{"formula": "gas-phase reaction SeHPh → Se + C6H6", "xc": "transition-state theory on r2SCAN-D4//PBE0-D3(BJ)", "remark": "not checked against measurements; the program warned about an electronic state; the products need a change of spin", "log10(k∞/s⁻¹) at 200 °C": -8.4, "log10(k∞/s⁻¹) at 300 °C": -4.7, "log10(k∞/s⁻¹) at 400 °C": -2.1}
{"formula": "gaseous MoFCl4⁻", "case": "anion of: tetrachlorofluoromolybdenum", "xc": "ωB97M-V//ωB97X-D3(BJ)", "spin multiplicity of the lowest electronic state": 3}
{"formula": "HfZrO4 (hafnium zirconate)", "sg": "No. 2", "case": "interstitial As atom (As_i), an ordered alloy", "xc": "r2SCAN with HSE06 band edges", "remark": "a lower state may be missing; the host's gap may be too narrow", "transition level (3+/+) above Ev [eV]": 2.83, "transition level (3+/+) below Ec [eV]": 2.54, "transition level (+/-) above Ev [eV]": 4.04, "transition level (+/-) below Ec [eV]": 1.34, "transition level (-/3-) above Ev [eV]": 4.32, "transition level (-/3-) below Ec [eV]": 1.05}
{"formula": "AlIr", "sg": "No. 221", "case": "freestanding 0.64-nm-thick (110)-oriented thin film, 3 atomic layers, with 7.9 O atoms/nm² adsorbed in an ordered layer on the top face, 300 K, current along [001]", "xc": "DFT (r2SCAN)", "remark": "not checked against measurements", "ballistic conductance per unit width G/W [G₀/nm]": 7.32, "ballistic conductance per unit area [×10¹⁵ S/m²]": 0.893, "ballistic conductance per unit area relative to bulk": 2.77, "electrical conductivity normalized to the bulk value for the same constant relaxation time": 2.36, "G_bal/G_bal,clean along the same crystal direction": 0.835}
{"formula": "amorphous In-Ga-Zn oxide (In:Ga:Zn = 3:1:1)", "case": "Ga atom (bonded to 4 O; 2.37 Å from the defect) at interstitial H (charge -1; as a hydroxyl; nearest metals Ga at 2.4 Å, Zn at 2.7 Å, Ga at 2.8 Å, Zn at 2.8 Å and Zn at 3.0 Å)", "xc": "DFT (r2SCAN)", "remark": "not checked against measurements; a learned potential made the glass; it may ionize in a larger cell; metals trap two of the electrons, and in HSE06 such forms are almost never as stable as charge +1; includes a lasting rearrangement of the glass; without the cell's charged background, about 0.2 eV higher per unit of positive charge; with the core hole its sign may differ", "ΔEB(Ga 1s, initial state) with respect to the pristine-film Ga average [eV]": 0.03, "initial-state Ga 1s core-level shift (CLS) from the same atom's binding energy in the pristine structure [eV]": 0.05}
{"formula": "amorphous In-Zn-O with In:Zn = 1:1", "case": "In atom (with a share of the trapped electrons; neighbours O at 2.18, 2.26, 2.26, 2.34 and 2.43 Å; nearest metal In at 2.80 Å; 2.59 Å from the defect) at interstitial H (charge -1; as a hydroxyl; nearest metals In at 2.6 Å, In at 2.6 Å, Zn at 2.7 Å, In at 2.7 Å and Zn at 2.7 Å)", "xc": "DFT (r2SCAN)", "remark": "such values missed their lab check, which had only other elements; a learned potential made the glass; the structure isn't a minimum in HSE06; it may ionize in a larger cell; metals trap two of the electrons, and in HSE06 such forms are almost never as stable as charge +1; includes a lasting rearrangement of the glass", "C_Q (e²qQ/h) of ¹¹⁵In [MHz]": 284, "η (EFG)": 0.21}
{"formula": "α-PbO2-type TiO2 with 4 Ga for Ti and 2 O vacancies in 8 formula units", "case": "lowest arrangement found, stress-free, space group P-1", "xc": "r2SCAN+rVV10", "remark": "not checked against measurements; the α-PbO2-type cell is probably only metastable; the α-PbO2-type cell is partly reconstructed; the α-PbO2-type cell's phonons weren't tested", "min. lattice const. [Å]": 4.655, "intermediate lattice parameter [Å]": 4.999, "largest of the lattice constants a, b and c [Å]": 5.119, "formula-unit volume [Å3]": 28.87, "max. displacement from ideal site [Å]": 0.87}
{"formula": "Si(100)-(2×1), with one H on each dimer atom", "case": "C atom (in CO2; bonded to 2 O, and to Si of the surface) of reacted CO2 (inserted into a surface Si-Si bond), coverage 0.85 per nm²", "xc": "r2SCAN ΔSCF on r2SCAN+rVV10 geometries", "remark": "not checked against measurements; other products may be lower", "ΔBE_initial(C 1s) vs. C bonded to 2 O in CO2(g) [eV]": -1.47}
{"formula": "the reaction Mo(HCl)NCl2* → MoNCl2* + HCl* on Mo/N-terminated β-Mo2N(001)", "xc": "harmonic transition-state theory on r2SCAN+rVV10//rev-vdW-DF2", "remark": "the same calculation in rev-vdW-DF2 missed its lab check on barriers", "log10 of the backward rate constant in site⁻¹ s⁻¹ at 300 °C and unit coverages": 10.9}
{"formula": "[LaF(OH)(H2O)6]⁺ cation in water", "case": "dodecahedral, singlet", "xc": "ωB97M-V/SMD//B3LYP-D4 with 12 explicit outer waters", "intrinsic atomic orbital charge summed over the explicit outer waters [e]": 0.14}
{"formula": "MgO (magnesium monoxide)", "case": "missing O atom (V_O), in its lowest form at each charge", "xc": "DFT (r2SCAN)", "remark": "not checked against measurements", "donor level (+/0) above Ev [eV]": 3.10, "pressure coefficient of ε(+1/0) − EV [meV/GPa]": -3, "pressure coefficient of EC − ε(+1/0) [meV/GPa]": 64}
{"formula": "β-ZrF4(100)", "case": "ligand transfer F* + AlH(CH3)2 → H* + AlF(CH3)2, which hands H to a top Zr atom (originally bonded to 6 F), 1.54 nm² cell", "xc": "RPBE//r2SCAN+rVV10", "remark": "not checked against measurements", "E_ads before reaction (negative = bound) [eV]": -0.59, "energy of the separated products relative to the separated reactants [eV]": 0.59, "ΔE from separated reactants to adsorbed products, prior to desorption [eV]": -0.30, "E_des of the gaseous product [eV]": 0.88}
{"formula": "amorphous InGaZnO4", "case": "Ga atom (bonded to 5 O; 2.34 Å from the defect) at an O vacancy holding two H (charge +2; as one H on metal and a hydroxyl; the missing O was bonded to 2 In, 1 Ga and 1 Zn; nearest metals In at 2.0 Å, Zn at 2.1 Å, Ga at 2.3 Å, In at 2.8 Å and Zn at 3.2 Å)", "xc": "HSE06 on r2SCAN geometries", "remark": "such values missed their lab check; a learned potential made the glass", "⁷¹Ga C_Q [MHz]": -12.7}
{"formula": "reaction MnOBr2(g) + e⁻ → MnBr2(g) + O⁻(g)", "xc": "CCSD(T)//ωB97X-D3(BJ)", "remark": "not checked against measurements; some of this molecule's thresholds have a large triples correction; spin-contaminated", "thermodynamic energy threshold E_thr at 0 K [eV]": 1.00}
{"formula": "addition WO2Cl2(g) + NH3(g) → WO(NH2)(OH)Cl2(g)", "xc": "transition-state theory with Eckart tunneling on PBE0-D3(BJ)//ωB97X-D3(BJ)", "remark": "not checked against measurements; may be far slower at low pressure", "log10 k at 100 °C (high-pressure limit, k in cm³ molecule⁻¹ s⁻¹)": -21.9, "log10 k at 200 °C (high-pressure limit, k in cm³ molecule⁻¹ s⁻¹)": -20.2, "log10 k at 300 °C (high-pressure limit, k in cm³ molecule⁻¹ s⁻¹)": -19.1, "log10 k at 400 °C (high-pressure limit, k in cm³ molecule⁻¹ s⁻¹)": -18.2}
{"formula": "PuNi3-type Ir3Y", "case": "r2SCAN structure", "xc": "LAK + Boltzmann transport with a constant mean free path", "remark": "the same calculation in r2SCAN missed its lab check", "apparent Hall density at T = 295 K based on the magnitude of the average RH [×10²² cm⁻³]": 4.35, "Hall mobility at 295 K normalized to a 1 nm mean free path [cm² V⁻¹ s⁻¹]": 0.936}
{"formula": "interstitial H near Si3N4 on polar Al0.25Ga0.75N faces", "case": "1.4 Å into the amorphous Si3N4 from interface 1, the metal face, (0001), of Al0.25Ga0.75N against Si3N4, bonded to 1 N at charge +1, bonded to 1 Si at charge -1, Fermi level at the VBM of Al0.25Ga0.75N, against H2 molecules", "xc": "HISS", "remark": "one site in one model; the H stays a proton, with its electrons on the stack's own atoms; not checked against measurements", "defect formation energy in charge state 0 [eV]": 1.15}
{"formula": "the gas-phase reaction [GaMe2(OiPr)]2 → 2 GaMe2(OiPr)", "xc": "r2SCAN-D4//PBE0-D3(BJ)", "remark": "not checked against measurements", "heat of dissociation at 298 K [kJ/mol]": 191.6}
{"formula": "an isolated pair of neutral He and Cs atoms", "case": "lowest electronic state found, head-on collision, by centre-of-mass energy", "xc": "scalar-relativistic PBE0", "remark": "not checked against measurements", "internuclear separation at closest approach for E = 1 eV [Å]": 2.095, "internuclear separation at closest approach for E = 3 eV [Å]": 1.759, "internuclear separation at closest approach for E = 10 eV [Å]": 1.380, "internuclear separation at closest approach for E = 30 eV [Å]": 1.029, "internuclear separation at closest approach for E = 100 eV [Å]": 0.720, "internuclear separation at closest approach for E = 300 eV [Å]": 0.4878}
{"formula": "Al2O3 layer on the (110) surface of In0.5Ga0.5As", "case": "O atom (bonded to 2 Al at 1.66 to 1.68 Å with an angle of 137°; 3.0 Å into the amorphous Al2O3 from the interface) in a stack", "xc": "PBEsol ΔSCF on HSE06 geometries", "remark": "atoms' shifts narrowly missed their lab check; one small model of the interface; the alloy is an ordered stand-in", "O 1s CLS vs. mean BE inside a-Al2O3 [eV]": -1.84, "O 1s XPS shift (initial-state part, referenced to the average peak position inside the amorphous Al2O3 film) [eV]": -1.65, "electronic relaxation contribution to the O 1s BE shift from the average over interior oxygen atoms of the amorphous Al2O3 [eV]": -0.19}
{"formula": "TiN (titanium(III) nitride)", "sg": "No. 225", "case": "freestanding 0.45-nm-thick (110)-oriented thin film, 3 atomic layers", "xc": "RPBE on rescaled r2SCAN geometries", "N(EF) [states/(eV atom)]": 0.557}
{"formula": "1L-WS2 on polar 1L-CuBiP2S6", "case": "2×2 on 1×1 cells, the polar layer strained to fit, as the polar layer's dipole switches from away from WS2 to toward it", "xc": "rev-vdW-DF2 with spin-orbit coupling", "remark": "not checked against measurements", "atom-averaged electrostatic potential shift, WS2 minus polar layer [V]": 0.259}
{"formula": "Ru(CH3C(CH2)C(CH2)CH2)(CO)3 adsorbed on RuAl(100) terminated by a layer of Al atoms", "xc": "RPBE//rev-vdW-DF2", "remark": "the same calculation in rev-vdW-DF2 missed its lab check; some starts fell apart, so it may be short-lived", "ΔEf [Ru(s), CH4(g), H2O(g), H2(g) reference] [eV]": 11.78}
{"formula": "BN", "sg": "F-43m", "case": "Si on N's site, charge -1", "xc": "hybrid DFT (HSE06)", "distance between Si and its 4 nearest B neighbours [Å]": 1.78, "Si–B bond-stretching stiffness for each of the 4 B atoms closest to Si [eV/Å²]": 28.4}